First-principles data

| crystal | symmetry | functional | remark | result |
|---|---|---|---|---|
| Cs₃AgPb₂Br₉ | No. 164 | r2SCAN+rVV10 | - | average Bader charge of Cs 0.88 e; average Bader charge of Ag 0.61 e; average Bader charge of Pb 1.19 e; average Bader charge of Br -0.63 e |
| CaAgAu3 | Cmcm | r²SCAN | elastically unstable | stiffness matrix element C44 -28.8 GPa; stiffness matrix element C55 21.6 GPa; stiffness matrix element C66 26.0 GPa |
| CrPd₅Au₆ | No. 71 | HSE | - | calculated electronic band gap 0.00 eV |
| CoNiAs2 | P-3m1 | r²SCAN | - | mean atomic volume 13.8 Å^3/atom |